First-principles data

Si: silicon with 2 Si removed, in charge state +1, structure e26807 by PBEsol → energy relative to the initial configuration -1.27 eV